* tetragonal AuMgP (P4/nmm): LDA ΔE$_{f}$ -0.28 eV atom⁻¹
* rhombohedral GaYSe$_{3}$ (R3m): rev-vdW-DF2 mass per unit volume 4.991 g cm⁻³, mean nearest-neighbor separation 2.554 Å, a-axis lattice constant 4.015 Å, c 28.29 Å, ⟨d⟩ from the Ga site to its 4 NNs 2.488 Å